Compound & Space group & Case & Method & Mean atomic volume [Å^3/atom] \\
\hline
LiNbOsPb intermetallic & F-43m, #216 & - & DFT (r2SCAN) & 16.5 \\
CoNiCuIn intermetallic & Pmmm, #47 & - & r2SCAN+rVV10 & 13.1 \\
TlLiCu2Br4 & I222 & - & PET-OMAD-S (machine-learned potential) & 26.6 \\
BaIrNiCu & R3m & -0.8% biaxial strain in the (0001) plane & r2SCAN+rVV10 & 20.4 \\